DFT results

With r2SCAN+rVV10, we obtain for BaHgSe2 (I4/mcm) an incompressibility of 33 GPa.
With DFT (r2SCAN), we obtain for SnIrBr5 (C2/m) a net magnetic moment μ of 0.00 μB per atom.
Calculations on SnSi23 (P3m1) with DFT (r2SCAN) yield a net magnetic moment μ of 0.00 μB per atom.
With DD-RSH-CAM with spin-orbit coupling, we obtain for SrCaO2 (R-3m) a theoretical DD-RSH-CAM E_g(min. direct) − E_g(fundamental) of 0.25 eV.